First-principles data

- BaCaIn2N2 (Imma): PET-OMAD-S (machine-learned potential) (remark: without LO-TO splitting) highest zone-center phonon frequency 591 cm⁻¹
- RbK₂LuBr₆ (R3): B1WC volume 39 Å³ per atom